First-principles data

SnGe5 (#186)
functional: GFN1-xTB (tight binding)
cell volume per atom: 25.5 Å^3/atom